Calculated properties

Calculations on LaB$_2$ (#191) ((11$\bar{2}$0)-plane biaxial strain: -1.5%) with DFT (PBEsol) (remark: doubtful) yield an E(ε) − E(0) of 6.372 meV per atom.